We ran PBE on Sr₂NF [R3̄m] and found that its G_VRH is 32.01 GPa, its E_Hill is 80.19 GPa, its c11 is 117.6 GPa, its c12 is 32.25 GPa and its c13 is 27.37 GPa.
We ran PET-OMat-S (machine-learned potential) on ordered Mg₀.₂₅Zn₀.₇₅O [P4̄3m] and found that its G_VRH is 42.79 GPa, its E_Hill is 115.1 GPa and its alloy formation enthalpy from the F4̄3m parent compounds ZnO and MgO is -7.977 meV atom⁻¹.